Calculated properties

We ran r2SCAN with HSE06 band edges on Cd on Se's site in CdBeSe2 (Pna21) (site 4a at 0.05 0.6 0.66) and found that its zero-phonon transition energy for hole capture by the q = +1 defect is 1.58 eV, its Franck–Condon shift for hole capture at charge +1 is 0.55 eV, its average vibrational quantum for hole capture by a center of charge +1 is 36 meV, its classical barrier for nonradiative hole capture in charge state +1 is 0.48 eV, its Eem (radiative h⁺ capture, initial charge +1) is 1.03 eV and its emission bandwidth at 300 K for hole capture by a center of charge +1 is 0.43 eV.